the reaction Ir(C2H4)(Cp)* → Ir(Cp)* + C2H4* on Ir(100); harmonic transition-state theory on rev-vdW-DF2 (remark: this method missed its lab check on barriers; close to its periodic image, so may depend on the cell's size); common logarithm of the rate constant of the back reaction in s⁻¹ per site, at 300 °C and unit coverages 0.7
the reaction HCl* → Cl* + H* on Ni/Si-terminated NiSi(111) precovered with 6.9 Cl per nm², 1.16 nm² cell; harmonic transition-state theory on rev-vdW-DF2 (remark: this method missed its lab check on clean surfaces' barriers; the layer rearranges into a higher form than its reference, and a lower one may exist); common logarithm of the rate constant of the back reaction in s⁻¹ per site, at 300 °C and unit coverages 5.2
reaction NiCp(NO)* → Ni(Cp)* + NO* on Al-terminated NiAl(100); harmonic transition-state theory on optB88-vdW//rev-vdW-DF2 (remark: the same calculation in rev-vdW-DF2 missed its lab check on barriers; it probably has a faster way to split; no saddle, as the path falls straight to the products); common logarithm of the rate constant of the back reaction in s⁻¹ per site, at 300 °C and unit coverages -1.3; reactive sticking coefficient at 300 °C (log10) 0.0
the reaction SiH2I2* → SiHI2* + H* on Si-terminated Mo3Si(110) precovered with 8.9 Si per nm², 1.35 nm² cell; harmonic transition-state theory on rev-vdW-DF2 (remark: this method missed its lab check on clean surfaces' barriers; an adsorbed state may be short-lived; DFT didn't follow the whole path); common logarithm of the rate constant of the back reaction in s⁻¹ per site, at 300 °C and unit coverages 2.7
the reaction HCOOH* → HCO* + OH* on Ru(0001) precovered with 4.9 C2H5 per nm², 1.02 nm² cell; harmonic transition-state theory on RPBE//rev-vdW-DF2 (remark: the layer has a lower arrangement that the search missed; the search may have missed a lower arrangement of the layer); common logarithm of the rate constant of the back reaction in s⁻¹ per site, at 300 °C and unit coverages 6.0
the reaction NH3* + F* → NH2* + HF* on Si-terminated Mo5Si3(110); harmonic transition-state theory on RPBE//rev-vdW-DF2; common logarithm of the rate constant of the back reaction in s⁻¹ per site, at 300 °C and unit coverages 5.5
the reaction Al(CH3)2ClF* → Al(CH3)ClF* + CH3* on Al/Ru-terminated RuAl(110); harmonic transition-state theory on RPBE//rev-vdW-DF2 (remark: the barrier may be too low, as DFT didn't follow the whole path); common logarithm of the rate constant of the back reaction in s⁻¹ per site, at 300 °C and unit coverages 5.4
bond-breaking step CH3OH* → CH2OH* + hydrogen adatom on molybdenum (321) with a preadsorbed CH2CHCH2 density of 2.7 nm⁻², surface cell area 1.11 nm²; harmonic transition-state theory on RPBE//rev-vdW-DF2 (remark: the layer rearranges into a higher form than its reference, and a lower one may exist); common logarithm of the rate constant of the back reaction in s⁻¹ per site, at 300 °C and unit coverages 1.4
the reaction MoBr* → Mo* + Br* on Si-terminated hexagonal MoSi2(10-11); harmonic transition-state theory on optB88-vdW//rev-vdW-DF2 (remark: the same calculation in rev-vdW-DF2 missed its lab check on barriers; the surface itself rearranges; no saddle, and the path may rise further); common logarithm of the rate constant of the back reaction in s⁻¹ per site, at 300 °C and unit coverages 12.5
Langmuir–Hinshelwood step CH3OH* + F* → CH3O* + HF* on the (111) surface of Rh precovered with 9.9 F per nm², surface cell area 1.01 nm²; harmonic transition-state theory on r²SCAN+rVV10//rev-vdW-DF2 (remark: the same calculation in rev-vdW-DF2 missed its lab check on clean surfaces' barriers; an adsorbed state may be short-lived; the slab's lower magnetic state isn't used); common logarithm of the rate constant of the back reaction in s⁻¹ per site, at 300 °C and unit coverages 2.0
the reaction AlH(CH3)2* → Al(CH3)2* + H* on Al/Sc-terminated Al3Sc(111) precovered with 8.6 Cl per nm², 1.16 nm² cell; harmonic transition-state theory on rev-vdW-DF2 (remark: this method missed its lab check on clean surfaces' barriers; the layer rearranges into a higher form than its reference, and a lower one may exist; the saddle has no imaginary mode on a rigid slab); common logarithm of the rate constant of the back reaction in s⁻¹ per site, at 300 °C and unit coverages 9.4
bond cleavage in TaNI4* yielding TaNI3* + I* on ε-TaN(10-11) terminated by N atoms; harmonic transition-state theory on r²SCAN+rVV10//rev-vdW-DF2 (remark: the same calculation in rev-vdW-DF2 missed its lab check on barriers); common logarithm of the rate constant of the back reaction in s⁻¹ per site, at 300 °C and unit coverages -1.0